r2SCAN with spin–orbit coupling run on ScTlS2 [P6_3/mmc, No. 194], CB electrons (remark: The undoped crystal's own electrons and holes change the coefficient by 10 μV/K or more up to 10¹⁸ per cm³ at 900 K, and the second set's often at heavier doping and lower temperature too. Those values hang on the gap, and on giving electrons and holes the same relaxation time. r2SCAN usually makes a gap too narrow. HSE06 gives these bands a gap of 1.27 eV) finished: Seebeck coefficient α for a doping density of 1e+18/cm³ at 600 K = -734 μV/K, Seebeck coefficient α for a doping density of 1e+19/cm³ at 600 K = -536 μV/K, Seebeck coefficient α for a doping density of 1e+20/cm³ at 600 K = -341 μV/K, Seebeck coefficient α for a doping density of 1e+21/cm³ at 600 K = -158 μV/K
r2SCAN+rVV10 run on HfP2S8 [P-4n2, No. 118] finished: lattice vibrational free energy at 50 K = 49 meV/atom, lattice vibrational free energy at 100 K = 46 meV/atom, lattice vibrational free energy at 200 K = 32 meV/atom, lattice vibrational free energy at 298 K = 8 meV/atom, lattice vibrational free energy at 600 K = -103 meV/atom, lattice vibrational free energy at 1000 K = -309 meV/atom